Simulation summary

| crystal | space group | case | theory | remark | substitution energy [eV] |
|---|---|---|---|---|---|
| Mg2Pd3Cu3 | Pmmm | Li substituting for Cu (next to 4 Cu, 4 Mg and 4 Pd), 1 in 12 | r²SCAN+SOC | doubtful: it includes the strain energy of another functional's geometry | -0.18 |